Computed values

Mg2BN2Br (P-6m2) by HSE → calculated minimum direct band gap 4.16 eV, calculated band gap in the presence of spin-orbit coupling 3.91 eV
orthorhombic GeTe by HSE → calculated minimum direct band gap 0.60 eV
Nb3SI7 (C2/m) by HSE → calculated minimum direct band gap 1.54 eV
ZrS2 (P-3m1) by HSE06+D3 → calculated minimum direct band gap 2.21 eV, calculated band gap in the presence of spin-orbit coupling 1.37 eV, mass per unit volume 4.02 g/cm3, energy relative to competing phases -48 meV atom⁻¹ [measured: band gap 1.68 eV (1T), density 3.87 g/cm³ (C6 (CdI2 type), 298 K)]
IrB (F-43m) by HSE → calculated minimum direct band gap 0.47 eV, mass per unit volume 13.23 g/cm3, energy relative to competing phases 363 meV atom⁻¹
Co4Ge3Sb6Te3 (R-3) by HSE → calculated minimum direct band gap 0.96 eV
CsTlCdTe3 (Cc) by HSE → calculated minimum direct band gap 1.34 eV
PbS2 (P-3m1) by HSE06+D3 → calculated minimum direct band gap 1.01 eV, mass per unit volume 6.58 g/cm3, energy relative to competing phases 392 meV atom⁻¹
Ag2CuAsS4 (Pc) by HSE → calculated minimum direct band gap 1.53 eV, calculated band gap in the presence of spin-orbit coupling 1.52 eV, mass per unit volume 4.68 g/cm3, energy relative to competing phases 4 meV atom⁻¹
Tl2Cu2SiSe4 (Ibam) by HSE → calculated minimum direct band gap 1.80 eV, calculated band gap in the presence of spin-orbit coupling 1.28 eV, mass per unit volume 6.66 g/cm3, energy relative to competing phases -9 meV atom⁻¹
Cs2Zn3Sn2Bi6 (I-43m) by HSE → calculated minimum direct band gap 0.59 eV
HgCd2ZnSe4 (I-4) by HSE → calculated minimum direct band gap 1.24 eV